Computed values

r2SCAN+rVV10 gives a surface Ru atom (bonded to 6 Al and 4 Ru, and to C and O of the adsorbate; 0.1 Å above the adsorbate-free surface's top heavy atom; one of 3 alike) beside intact adsorbed W(CO)6 on clean RuAl(110) surface (surface coverage 1.00 nm⁻²) (remark: at best metastable, as a reacted form is lower) a shortest bond length Ru-Al of 2.56 Å, a longest bond length Ru-Al of 2.63 Å, a shortest bond length Ru-Ru of 2.93 Å, a longest bond length Ru-Ru of 3.03 Å, a bond length Ru-C (to the adsorbate) of 2.15 Å and a bond length Ru-O (to the adsorbate) of 2.19 Å.